RbCeOSe in Pmm2
functional: PBEsol
largest O–ligand distance in the first coordination shell: 2.185 angstrom